Simulation summary

V2CoNi2Si4 in P3m1 by PBEsol => incompressibility 179 GPa
MgMnCoPt in #215 by MACE-MPA-0 (machine-learned potential) => incompressibility 141 GPa
Na2YBiO4 in P2/m by MACE-MPA-0 (machine-learned potential) => incompressibility 73 GPa
Nb2Ir5Mn in #38 by PET-OMat-S (machine-learned potential) => incompressibility 212 GPa
TiFeNiZn in #216 by PET-OMat-S (machine-learned potential) => incompressibility 164 GPa
WAu3 in Pmmn by PBEsol => incompressibility 216 GPa
Ti2Ni7 in #12 by SevenNet-l3i5 (machine-learned potential) => incompressibility 198 GPa
Ba2Ni2Sn in #15 by SevenNet-0 (machine-learned potential) => incompressibility 41 GPa
TaIr2 in #227 by r2SCAN => incompressibility 319 GPa
Co5Pd4Ni in #156 by EAM (force field) => incompressibility 173 GPa
ZrPt2Sn in #131 by SevenNet-0 (machine-learned potential) (remark: doubtful: it relaxed to a cell whose proportions differ from the given one's by over 8%) => incompressibility 133 GPa
Nb3TiC2Ge2 in #156 by HSE06 => incompressibility 199 GPa
TiFeCoAl in #216 by PBEsol => incompressibility 207 GPa
LiSnCl3 in Pm by PBEsol => incompressibility 13 GPa
BaAg2Ga3 in #191 by PET-OMAD-S (machine-learned potential) => incompressibility 61 GPa
HfZrS3Se in #6 by rev-vdW-DF2 => incompressibility 36 GPa
SrTaSb2 in #166 by MACE-MPA-0 (machine-learned potential) => incompressibility 55 GPa
Pt7Pb in #225 by r2SCAN => incompressibility 230 GPa
hcp Cu in P63/mmc by r2SCAN => incompressibility 161 GPa; vs measured: Cu (Fm-3m): bulk modulus = 137 GPa (300 K)
Ta3Co2Cu in #123 by EAM (force field) (remark: doubtful: it relaxed to a cell whose proportions differ from the given one's by over 8%) => incompressibility 135 GPa
Mn3Al2Ge in #65 by PET-OMat-S (machine-learned potential) => incompressibility 140 GPa
K2SrSb2O7 in #139 by MACE-MPA-0 (machine-learned potential) => incompressibility 63 GPa
Pd2AsTe in #187 by r2SCAN => incompressibility 117 GPa
RbLiCdSe2 in #119 by r2SCAN => incompressibility 25 GPa